DFT results

* PuAmO3 (Pnma): r2SCAN formation enthalpy -3.28 eV atom⁻¹
* Sc3P2Te (P6_3/mmc): r2SCAN formation enthalpy -1.66 eV atom⁻¹
* Na6CaI8 (Fm-3m): r2SCAN+rVV10 formation enthalpy -1.55 eV atom⁻¹
* DyNi2Ge2 (I4/mmm): r2SCAN formation enthalpy -0.72 eV atom⁻¹
* LaPt3Si (I4mm): r2SCAN formation enthalpy -1.16 eV atom⁻¹
* NaPmMgBr6 (P-31c): r2SCAN+rVV10 formation enthalpy -1.90 eV atom⁻¹
* SrMg3SnN4 (Cm): r2SCAN formation enthalpy -0.74 eV atom⁻¹
* Fe5(TeO3)6Cl2 (P1): r2SCAN+U+rVV10 formation enthalpy -1.35 eV atom⁻¹
* Pd14PtCu (Amm2): r2SCAN formation enthalpy -0.01 eV atom⁻¹
* RhGe2 (I4/mcm): r2SCAN formation enthalpy -0.25 eV atom⁻¹
* yttrium orthoniobate (I4_1/amd): r2SCAN formation enthalpy -3.34 eV atom⁻¹
* Pu2BrCl3 (C2/m): r2SCAN+rVV10 formation enthalpy -2.13 eV atom⁻¹